Calculated properties

With HSE06 hybrid DFT, we obtain for Y3CuGa2Al3 (P-62m) (remark: doubtful: it includes the strain energy of another functional's geometry) a heat of formation of -0.68 eV atom⁻¹.
With DFT (PBEsol), we obtain for NiMoB2 (No. 11) a heat of formation of -0.42 eV atom⁻¹.
With DD-RSH-CAM, we obtain for Bi_Ge (site 2 of 2) in SnMgGe2O6 (No. 146) (1 of 8 replaced) (remark: doubtful: the moment doesn't fit the electron count, so bands are partly filled on this k-mesh) a calculated maximum bandgap in the neighbourhood of the Fermi energy of 3.262 eV, a calculated ε(lowest unoccupied) − ε(highest occupied) of 0.000 eV, a net magnetic moment of the simulation cell (spin only) of 0.750 Bohr magnetons and a maximum site-projected spin moment of 0.100 Bohr magnetons.
With vdW-DF3-opt2, we obtain for Cd substituting for Pd (site 1 of 3) in Pd2Au3Cu (C2/m) (1 in 12) (remark: doubtful: it includes the strain energy of another functional's geometry) an energy of substitution of -0.65 eV.